DFT results

| formula | case | functional | remark | core-level Cu 2p3/2 binding energy (from the Fermi level, calibrated to one measured line) [eV] | core-level Cu 2p3/2 binding-energy shift (relative to the substrate's own line) [eV] | initial-state part of the Cu 2p3/2 shift (relative to the substrate's own line) [eV] | final-state (screening) part of the Cu 2p3/2 shift (relative to the substrate's own line) [eV] |
|---|---|---|---|---|---|---|---|
| pristine Cu(111) | surface Cu atom (bonded to 9 Cu, and to Co of the adsorbate; level with the adsorbate-free surface's top heavy atom; one of 3 alike) beside the adsorbed product of the step Co(C5H5)(CO)* → Co(C5H5)* + CO* (earlier: CoCp(CO)2 dissociates at its bond to CO), 1.14 nm⁻² coverage | r2SCAN ΔSCF on r2SCAN+rVV10 geometries | its lab check passed, but had no case like this; may be in another magnetic state; the product may have lower forms | 932.61 | -0.19 | -0.06 | -0.13 |